DFT results

Calculations on Cr2 K2 S6 Sn1 [C2/m] with r2SCAN yield an absolute value of eQV_zz/h at the chromium nucleus of 1.45 MHz, a highest Cr NQR frequency of 0.750 MHz, an electric field gradient Vzz at Sn of -2.57 ×10²¹ V/m² and an asymmetry parameter η of the Sn EFG tensor of 0.70.
With r2SCAN+rVV10, we obtain for Cl6 Mg1 Tl4 [R-3c] an absolute value of eQV_zz/h at the chlorine nucleus of 5.14 MHz and a highest Cl NQR frequency of 2.71 MHz.
With r2SCAN, we obtain for Al1 Sn3 Sr2 Zn4 [P-4m2] an absolute value of eQV_zz/h at the aluminum nucleus of 10.3 MHz and a highest Al NQR frequency of 3.10 MHz.
With r2SCAN+rVV10, we obtain for Ca1 Cu1 La1 Se1 Te2 [Cmcm] an absolute value of eQV_zz/h at the lanthanum nucleus of 13.0 MHz, a highest La NQR frequency of 2.78 MHz, an electric field gradient Vzz at Cu of -0.73 ×10²¹ V/m², an asymmetry parameter η of the Cu EFG tensor of 0.44, an absolute value of eQV_zz/h at the copper nucleus of 3.90 MHz and a highest Cu NQR frequency of 2.01 MHz.